DFT results

crystal; case; functional; remark; minimum adsorbate–surface Br–Mo distance [Å]
atomic Br adsorbed on Mo(110) precovered with 5.3 Br per nm²; 1.12 nm² cell; rev-vdW-DF2; the layer rearranges into a higher form than its reference, and a lower one may exist; 2.60